DFT results

r²SCAN+rVV10 predicts that Hf₃AlN(021) (Cmcm) on top of Mg₃P₂(110) (Ia3̄) has a shortest distance across of 2.46 Å and an interface dipole of 0.756 eV. r²SCAN+rVV10 predicts that PtGe(001) (Pnma) on top of MgCl₂(0001) (P3̄m1) has a shortest distance across of 3.37 Å and an interface dipole of 0.284 eV. r²SCAN+rVV10 gives MoSi₂(001) (I4/mmm) on top of ZnS(110) (F4̄3m) a shortest distance across of 2.28 Å and an interface dipole of -0.145 eV. r²SCAN+rVV10 gives LaBi(100) (Fm3̄m) on top of SnO₂(110) (P4₂/mnm) a shortest distance across of 2.28 Å and an interface dipole of -2.23 eV. r²SCAN+rVV10 predicts that Al(100) (Fm3̄m) on top of RbI(100) (Fm3̄m) has a shortest distance across of 3.33 Å and an interface dipole of 0.632 eV. r²SCAN+rVV10 predicts that Fm-3m TiN(100) on I41/amd HfSiO4(110) has a shortest distance across of 2.15 Å and an interface dipole of -1.07 eV. r²SCAN+rVV10 gives Fm-3m Ag(110) on Pm-3m CsBr(110), fit 2 a shortest distance across of 2.95 Å and an interface dipole of 1.35 eV. r²SCAN+rVV10 predicts that NdS₂(100) (P2₁/c) on top of Si(100) (Fd3̄m) has a shortest distance across of 2.26 Å. r²SCAN+rVV10 gives Zr₃Te(110) (I4̄) on top of YScO₃(001) (Pnma) a shortest distance across of 2.03 Å and an interface dipole of 1.27 eV. r²SCAN+rVV10 gives Ba₂Nb₅O₉(001) (P4/mmm) on top of C(100) (Fd3̄m) a shortest distance across of 2.07 Å. r²SCAN+rVV10 predicts that TiO₂(112) (I4₁/amd) on top of GaP(100) (F4̄3m) has a shortest distance across of 1.94 Å and an interface dipole of -0.519 eV. r²SCAN+rVV10 gives Cr₂AlC(0001) (P6₃/mmc) on top of Si₃N₄(0001) (P6₃/m) a shortest distance across of 2.04 Å and an interface dipole of -0.291 eV. r²SCAN+rVV10 gives Fm-3m NaF(100) on I-42d SiO2(001), fit 2 a shortest distance across of 1.61 Å. r²SCAN+rVV10 gives Ba₂Nb₅O₉(001) (P4/mmm) on top of K₂Te(111) (Fm3̄m) a shortest distance across of 2.63 Å and an interface dipole of 1.07 eV. r²SCAN+rVV10 gives P-3m1 NiTe2(0001) on P42/mnm SnO2(100) a shortest distance across of 3.00 Å and an interface dipole of -1.42 eV. r²SCAN+rVV10 gives K(110) (Im3̄m) on top of BeO(112̄0) (P6₃mc) a shortest distance across of 3.01 Å and an interface dipole of 0.471 eV.